Calculated properties

r²SCAN run on interstitial H in amorphous In-W-Zn oxide (In:W:Zn = 3:1:2), mean over O sites bonded to 2 In + 1 Zn (remark: a learned potential made the glass; not checked against measurements) finished: energy relative to the mean O site, charge state +1 = -0.33 eV